{"compound": "isolated slab of 6 cation layers cleaved from bulk Fm-3m fluorite CeO2 parallel to (100)", "system": "with 4 H2O taken up on each face per 29 Å² cell", "method": "HSE06 on r²SCAN+rVV10 geometries", "remark": "not checked against measurements", "energy relative to the bulk cubic (fluorite, Fm-3m) phase and free H2O at 0 K [meV per cation]": -164.8}